Simulation summary

[r²SCAN] K3Hg(NO2)4(NO3) (space group Pnma): nearest-neighbour bond length d(N–O) = 1.24 Å, nearest-neighbour bond length d(Hg–O) = 2.48 Å, nearest-neighbour bond length d(K–O) = 2.71 Å
[r²SCAN] Na4PbSi2S6 (space group C2): nearest-neighbour bond length d(Si–S) = 2.13 Å, nearest-neighbour bond length d(Na–S) = 2.82 Å, nearest-neighbour bond length d(Pb–S) = 2.98 Å
[r²SCAN] Mn3Co (space group P-1): nearest-neighbour bond length d(Mn–Co) = 2.53 Å, distance between nearest manganese atoms = 2.53 Å
[r²SCAN] Mn4Ni15Si (space group P4/mmm): distance between nearest nickel atoms = 2.43 Å, nearest-neighbour bond length d(Ni–Si) = 2.43 Å, nearest-neighbour bond length d(Mn–Ni) = 2.50 Å
[r2SCAN+rVV10] BiNiIn2S6 (space group P2_1/m): nearest-neighbour bond length d(Ni–S) = 2.15 Å, nearest-neighbour bond length d(In–S) = 2.54 Å, nearest-neighbour bond length d(Bi–S) = 2.65 Å
[r2SCAN+U] RaLa3Ni2O8 (space group Amm2): nearest-neighbour bond length d(Ni–O) = 1.90 Å, nearest-neighbour bond length d(La–O) = 2.33 Å, nearest-neighbour bond length d(Ra–O) = 2.59 Å
[r²SCAN] Cu3Ag17 (space group P1): distance between nearest copper atoms = 2.62 Å, nearest-neighbour bond length d(Cu–Ag) = 2.69 Å, distance between nearest silver atoms = 2.75 Å
[r²SCAN] GaPu3S6 (space group Cmc21): nearest-neighbour bond length d(Ga–S) = 2.27 Å, nearest-neighbour bond length d(Pu–S) = 2.72 Å
[r²SCAN] RuPt2 (space group I4/mmm): nearest-neighbour bond length d(Ru–Pt) = 2.70 Å
[r²SCAN] Ca3Pt3Ga (space group Cmcm): nearest-neighbour bond length d(Pt–Ga) = 2.54 Å, distance between nearest platinum atoms = 2.67 Å, nearest-neighbour bond length d(Ca–Pt) = 2.99 Å
[r2SCAN+rVV10] CoIn6Bi2 (space group P-62m): nearest-neighbour bond length d(Co–In) = 2.73 Å, nearest-neighbour bond length d(In–Bi) = 3.14 Å
[r²SCAN] Cd6Si6O17(OH)2 (space group P-1): nearest-neighbour bond length d(H–O) = 0.97 Å, nearest-neighbour bond length d(Si–O) = 1.60 Å, nearest-neighbour bond length d(Cd–O) = 2.26 Å
[r²SCAN] FeRuRhGe (space group F-43m): nearest-neighbour bond length d(Fe–Ru) = 2.59 Å, nearest-neighbour bond length d(Rh–Ge) = 2.59 Å, nearest-neighbour bond length d(Ru–Ge) = 2.59 Å
[r²SCAN] LiNbFeSn (space group F-43m): nearest-neighbour bond length d(Fe–Sn) = 2.65 Å, nearest-neighbour bond length d(Li–Nb) = 2.65 Å, nearest-neighbour bond length d(Nb–Fe) = 2.65 Å
[r²SCAN] LaIrCu (space group Imma): distance between nearest copper atoms = 2.51 Å, nearest-neighbour bond length d(Ir–Cu) = 2.71 Å, nearest-neighbour bond length d(La–Ir) = 3.04 Å
[r2SCAN+rVV10] LaBr2Cl (space group P2_1/m): nearest-neighbour bond length d(La–Cl) = 2.94 Å, nearest-neighbour bond length d(La–Br) = 3.10 Å